DFT results

Formula; Symmetry; Functional; Result
AlAu3La2; Pmm2; DFT (r2SCAN); "average Bader volume of La 22.0 Å³; average Bader volume of Au 28.8 Å³; average Bader volume of Al 14.6 Å³"
ZnNa4Br6; Cc; r2SCAN+rVV10; "average Bader volume of Na 10.5 Å³; average Bader volume of Zn 13.6 Å³; average Bader volume of Br 45.3 Å³"
ZnHSe; C2/m; r2SCAN+rVV10; "average Bader volume of Zn 13.9 Å³; average Bader volume of H 9.7 Å³; average Bader volume of Se 33.8 Å³"
TaNb6Pt; Amm2; DFT (r2SCAN); "average Bader volume of Ta 17.2 Å³; average Bader volume of Nb 16.5 Å³; average Bader volume of Pt 23.2 Å³"
Sn5O10P2; P-1; DFT (r2SCAN); "average Bader volume of Sn 25.8 Å³; average Bader volume of P 2.8 Å³; average Bader volume of O 15.7 Å³"
Ca4In3Ge4; C2/m; DFT (r2SCAN); "average Bader volume of Ca 14.9 Å³; average Bader volume of In 28.3 Å³; average Bader volume of Ge 30.9 Å³"
TiHfCa2O6; P2_1/c; DFT (r2SCAN); "average Bader volume of Ca 11.5 Å³; average Bader volume of Hf 9.7 Å³; average Bader volume of Ti 6.8 Å³; average Bader volume of O 13.3 Å³"
FeRbCsBr4; P-1; r2SCAN+U+rVV10; "average Bader volume of Cs 40.0 Å³; average Bader volume of Rb 28.4 Å³; average Bader volume of Fe 14.1 Å³; average Bader volume of Br 41.8 Å³"